{"compound": "a-InGaZnO₄ at a low density of 5.24 g/cm³", "system": "Ga atom (bonded to 4 O; 3.24 Å from the defect) at an O vacancy holding two H (charge 0; as two H on metals; the missing O was bonded to 1 In, 1 Ga and 1 Zn; nearest metals Ga at 1.7 Å, Zn at 1.8 Å, In at 2.7 Å, Zn at 2.8 Å and In at 3.5 Å)", "method": "r²SCAN", "remark": "such values missed their lab check; a learned potential made the glass; the sign means little, as η is near 1", "quadrupole interaction constant C_Q of the ⁷¹Ga nucleus [MHz]": -11.4, "EFG asymmetry parameter η": 0.94}